La2AuAl3 in #69 / r²SCAN / ε_1 at 633 nm: 0.23 / Im(ε) at 633 nm: 16
EuIn2 in #194 / r²SCAN / ε_1 at 633 nm: 4.4 / Im(ε) at 633 nm: 47
Li2TiV3O8 in #166 / r2SCAN+U / ε_1 at 633 nm: 3.0 / Im(ε) at 633 nm: 0.54
FePt2 in I4/mmm / r²SCAN / ε_1 at 633 nm: -15 / Im(ε) at 633 nm: 29